HSE06 on r²SCAN geometries run on c-BN:O (F-43m) with O_N on 3.12% of N sites, 2.7×10²¹ cm⁻³, periodic array of neutral dopants, at the undoped r2SCAN lattice, no spin-orbit coupling (remark: this method missed its lab check; the mass is rough, as the band is strongly mixed) finished: electron optical effective mass = 0.434 mₑ, unscreened Drude plasma energy = 2.91 eV